First-principles data

1. AlSi$_{2}$Bi [Pmm2]: r²SCAN+rVV10 formation enthalpy 0.07 eV atom⁻¹
2. Pd2TiO4 [P2/m]: HSE06 magnetic moment per atom 0.00 μB/atom
3. VCu$_{3}$P$_{2}$ [Pmc2$_{1}$]: r²SCAN+rVV10 V/N 13.1 Å^3/atom
4. wurtzite MgO: r2SCAN ρ 2.84 g/cm³, crystal binding energy relative to isolated atoms 5.13 eV atom⁻¹ [measured: MgO (Fm-3m): density = 3.5 g/cm³ (theoretical density), cohesive energy = 239 kcal/mol (six-coordinate structure)]